With PBEsol, we obtain for the band of the wag of AsH2 bonded to Si (one mode per cell) at the reacting site after the step AsH3(g) → AsH2* + H* (at the two atoms of one dimer (bare Si and bare Si)) on silicon (001) (clean, 2x1 reconstruction) (computational cell 2.4 nm² in area) (remark: the product may have lower forms) a harmonic vibrational wavenumber ν̃ of 565 cm⁻¹.
With RPBE at r2SCAN's lattice, we obtain for substitutional As on the Si site next to substitutional C on the O site in alpha-quartz silicon dioxide (space group P3221) (charge 0, C1 symmetry, local vibrational mode: the highest of 2, mainly a stretch of O-C) (remark: its lab check passed, but had no case like this) an ω_harm of 1279 cm⁻¹.
With PBEsol, we obtain for the band of the Si-N stretch of NH2 bonded to Si (mixed with the motion of the slab's own bonds; one mode per cell) at the reacting site before the step N-MoF5* + N2H4 → N-MoF4(NHNH2)* + HF (earlier: MoF6 binds at N-H and loses F as HF; one surface proton had also moved) on β-Si3N4(0001) with 6.0 NH2 and 6.0 NH per nm² (1.5 nm² cell) (remark: such values missed their lab check in r2SCAN+rVV10; less sure, as it couples to atoms that were held) a harmonic vibrational wavenumber ν̃ of 849 cm⁻¹.